DFT results

Within r2SCAN, BaFe2IrO8 (1-10) (P-1) (O-terminated, with O beneath) is found to have a mean in-plane tensile surface stress of 0.6 N/m.
VTa2F12 (011) (P-1) (F-terminated, with F and F beneath) was studied in r2SCAN+U+rVV10, where its mean in-plane tensile surface stress equals 0.2 N/m.
Pt2NbTi5 (001) (P-4m2) (terminated by a half-occupied layer of Ti, with Ti2Pt beneath) was studied in r2SCAN, where its mean in-plane tensile surface stress equals 2.6 N/m.
InMnCuTe3 (010) (Cm) (InMnCuTe3-terminated, with InMnCuTe3 beneath) was studied in r2SCAN+rVV10, where its mean in-plane tensile surface stress equals 0.4 N/m.